First-principles data

Formula  Case  Theory  Remark  Result
amorphous Ga-Zn oxide (Ga:Zn = 2:1)  O atom (bonded to 2 Ga and 2 Zn; 2.76 Å from the defect) at interstitial H (charge -1; as H on metal; nearest metals Ga at 1.5 Å, Zn at 2.4 Å, Ga at 2.5 Å, Ga at 2.9 Å and Ga at 3.3 Å)  r2SCAN  such values missed their lab check; a learned potential made the glass; usually not the lowest form at this charge  ¹⁷O quadrupolar coupling constant C_Q 2.50 MHz; asymmetry parameter of the nuclear quadrupole interaction 0.82
amorphous In-Ga-Zn oxide (In:Ga:Zn = 2:1:3)  O atom (bonded to 1 In and 3 Zn; 3.69 Å from the defect) at interstitial H (charge -1; as a hydroxyl; nearest metals Zn at 2.5 Å, Zn at 2.6 Å, In at 2.8 Å, Ga at 3.0 Å and In at 3.2 Å)  HSE06 on r2SCAN geometries  such values missed their lab check; a learned potential made the glass; it may ionize in a larger cell; metals trap two of the electrons, and in HSE06 such forms are almost never as stable as charge +1; includes a lasting rearrangement of the glass  ¹⁷O quadrupolar coupling constant C_Q -2.03 MHz
non-crystalline In2O3  O atom (bonded to 3 In; 3.75 Å from the defect) at an O vacancy holding two H (charge 0; as two H on metals; the missing O was bonded to 4 In; nearest metals In at 2.0 Å, In at 2.2 Å, In at 2.3 Å, In at 2.4 Å and In at 3.3 Å)  LAK on r2SCAN geometries  such values missed their lab check; a learned potential made the glass  ¹⁷O quadrupolar coupling constant C_Q 5.85 MHz
a-InGaZnO4 obtained at a quenching rate of 3 K ps⁻¹  O atom (bonded to 2 In and 2 Zn; 2.75 Å from the defect) at an O vacancy with one H 2.2 Å away (charge -1; as H on metal; the missing O was bonded to 1 In, 1 Ga and 2 Zn; the metals nearest to the vacant site are Ga at 1.7 Å, Zn at 1.8 Å, Zn at 2.3 Å, In at 2.4 Å and Zn at 2.9 Å)  r2SCAN  such values missed their lab check; a learned potential made the glass; metals trap two of the electrons, and in HSE06 such forms are almost never as stable as charge +1; the sign means little, as η is near 1  ¹⁷O quadrupolar coupling constant C_Q -1.82 MHz; asymmetry parameter of the nuclear quadrupole interaction 0.93